Computed values

As4S4 (C2/c), interstitial Na by the study of a defect (r2SCAN+rVV10, against HSE06's band edges) -> energy of formation of the defect with the Fermi energy at the gap centre, in the growth limit that favours it 1.25 eV, energy to form the interstitial from its elemental reservoir at a mid-gap Fermi level -0.98 eV
3C-SiC (F-43m), interstitial Na by the study of a defect (r2SCAN, against HSE06's band edges) -> energy of formation of the defect with the Fermi energy at the gap centre, in the growth limit that favours it 6.31 eV, energy to form the interstitial from its elemental reservoir at a mid-gap Fermi level 6.31 eV
Cd₃Te₂S (#156), iron at the cadmium position (Fe_Cd) by the study of a defect (r2SCAN+rVV10, against HSE06's band edges) -> energy of formation of the defect with the Fermi energy at the gap centre, in the growth limit that favours it 0.46 eV, ΔHf of the defect at EF = E_VBM + Eg/2 on its energetically preferred site, in its most favorable growth limit 0.46 eV
MgHg₂S₃ (#44), sodium in an interstitial position (Naᵢ) by the study of a defect (r2SCAN+rVV10, against HSE06's band edges) -> energy of formation of the defect with the Fermi energy at the gap centre, in the growth limit that favours it 0.30 eV, energy to form the interstitial from its elemental reservoir at a mid-gap Fermi level -1.53 eV